Computed values

At the HSE06 hybrid DFT level, AlInSbBi in Pmm2 (-1.6% biaxial strain in the (010) plane) shows a calculated direct band gap of 0.235 eV. According to r2SCAN meta-GGA, Pb2CdTeO6 in Fm-3m has a calculated direct band gap of 2.446 eV. At the r2SCAN meta-GGA level, wurtzite AlP in P63mc shows a calculated direct band gap of 2.930 eV. In the lab, AlP (zincblende, F-43m) shows a smallest direct gap of 3.62 eV (298 K). According to PBEsol0, Na2PoI6 in I4/m has a calculated direct band gap of 3.372 eV. According to evGW0@r2SCAN, ZnHg2PbTe4 in P3m1 (remark: doubtful: the step to a band edge, which was taken from another method's bands, may not hold here) has a calculated direct band gap of 0.584 eV. According to B3PW91, SnMgCuAgTe4 in I-4 (uniaxially strained by +2% along [001]) has a calculated direct band gap of 1.083 eV. According to r2SCAN+D3(BJ)-ATM, Ga2Se2S in Cm (-1.5% biaxial strain in the (100) plane) has a calculated direct band gap of 1.540 eV. At the DFT (PBEsol) level, β-gallium oxide (under biaxial strain of +1.2% in the (100) plane) shows a calculated direct band gap of 2.191 eV. Experimentally, unstrained Ga2O3 (β, C2/m) has a smallest direct gap of 4.9 eV (ARPES).